When Si on C's site near the interface of SiO2 on the polar faces of 4H-SiC (model 3) (0.7 Å into the 4H-SiC from interface 1, the Si face, (0001), of 4H-SiC against SiO2, at a site bonded to 4 Si) is calculated with HISS (remark: one site in one model; shallow levels aren't counted), the stable charge state q at E<sub>F</sub> = E<sub>V</sub> (4H-SiC) is 2 e and the stable charge state at the CBM of 4H-SiC is 0.00 e.